DFT results

| crystal | system | theory | remark | result |
|---|---|---|---|---|
| W substituting for Ir at the Σ3 (111)[1-10] symmetric tilt grain boundary in CsCl-type IrAl | substituting on the most open Ir site, one solute atom per 0.62 nm² | r2SCAN meta-GGA | not checked against measurements | segregation energy relative to a substitutional site in bulk IrAl (negative = favorable segregation) 0.49 eV |
| Mn substituting for Al at the coincidence interface of IrAl(110) with Ta-terminated WC-type TaN(0001) | solute coverage 1 atom per 1.14 nm², 9:16 coincidence cell, 5.9° rotation, TaN strained -0.4% and -4.2% | DFT (PBEsol) | not checked against measurements; an idealized interface, with no sites tried inside the TaN | minimum segregation energy over all sites, relative to a substitutional site in bulk IrAl (negative if bound) -0.06 eV |
| substitutional S on Al sites at the IrAl(110)/O-terminated α-quartz SiO₂(0001) coincidence interface | substituting for Al 0.4 Å from the interface plane, one solute atom per 1.27 nm², matched at 10:6 surface cells, rotated by 0°, SiO₂ strained by 1.4% and -0.6% | r2SCAN meta-GGA | not checked against measurements; an idealized interface, with no sites tried inside the SiO2; the partner has distorted; the host has moments that may be an artifact; the solute relaxes over 1 Å off that site | segregation energy relative to a substitutional site in bulk IrAl (negative = favorable segregation) -2.78 eV |